Task: estimate the DD-PBE0 on HSE06 geometries result for Fe on Si's site in 3C-SiC (space group F-43m) (3C polytype, charge -1, spin 5/2, about Td symmetry, nucleus: Si with 4 C at 1.85 to 1.89 Å, 3.08 Å from the atom with the most spin, mean of 12 alike) (remark: the isotropic part lacks core polarization).
Answer: Si-29 contact hyperfine constant -4.39 MHz and anisotropic ²⁹Si hyperfine constant b (A∥ = a + 2b) -0.58 MHz